According to DFT-r2SCAN, Ca<sub>5</sub>ZnSn<sub>3</sub> in P6<sub>3</sub>/mcm has a volume per atom of 29 Å³ per atom.
At the r²SCAN+rVV10 level, KSmZrO4 in Pc (remark: 4f moments left out) shows a net spin moment of 0.0 Bohr magnetons per atom.
According to DFT-r2SCAN, Pu<sub>3</sub>Si in Pm-3m has a formation energy of -0.5 eV per atom.
According to DFT-r2SCAN, Lu(SeO<sub>3</sub>)F in P2<sub>1</sub>/m has a net spin moment of 0.0 Bohr magnetons per atom.
According to r²SCAN+rVV10, Na<sub>2</sub>FeF<sub>4</sub> in Cm (remark: the magnetic order is undecided) has a net spin moment of 0.6 Bohr magnetons per atom.
According to DFT-r2SCAN, Ni<sub>4</sub>BeGe in P4/mmm has an incompressibility of 209 GPa.
At the PBE+U level, Na<sub>2</sub>NiOsO<sub>6</sub> in P2<sub>1</sub>/c shows a formation energy of -1.5 eV per atom.
At the DFT-HSE06 level, NiSi<sub>3</sub>P<sub>4</sub> in I-42m shows a calculated minimum direct band gap of 1.00 eV.
According to DFT-r2SCAN, Eu3Sn in Pm-3m has a formation energy of -0.5 eV per atom.
At the r²SCAN+rVV10 level, LiVF<sub>3</sub> in P-31c shows a largest site-resolved magnetic moment of 2.19 μB, a spontaneous magnetization of 0.00 T and an energy advantage of parallel spin alignment over the best alternative arrangement of -164 meV per magnetic atom.
At the DFT-r2SCAN level, LaFe<sub>2</sub>H<sub>7</sub> in P6/mmm (nonmagnetic calculation) shows a crystallographic density D<sub>x</sub> of 5.60 g/cm³, an E<sub>coh</sub> of 2.98 eV per atom and an electronic DOS g(E<sub>F</sub>) of 0.587 per eV per atom.
At the r²SCAN+rVV10 level, Ta<sub>6</sub>Te<sub>2</sub>Se in Pmmn shows a crystallographic density D<sub>x</sub> of 12.60 g/cm³, a formation energy ΔE<sub>cp</sub> relative to the most competing phases of 2 meV/atom, an E<sub>coh</sub> of 6.76 eV per atom and an electronic DOS g(E<sub>F</sub>) of 0.68 per eV per atom.
At the DFT-PBE level, LaAu2 in P6/mmm shows an incompressibility of 76 GPa.
At the DFT-r2SCAN level, Cu<sub>2</sub>Ge<sub>2</sub>O<sub>7</sub> in C2/m shows a formation energy of -1.1 eV per atom.
At the RPBE level, YPt<sub>2</sub>Si<sub>2</sub> in P4/nmm (compare: elements) shows a V<sub>RPBE</sub> of 17.73 Å³ per atom and a RPBE formation energy of -1.070 eV per atom.
According to DFT-HSE06, calcium thioaluminate in I-4 has a volume per atom of 24 Å³ per atom.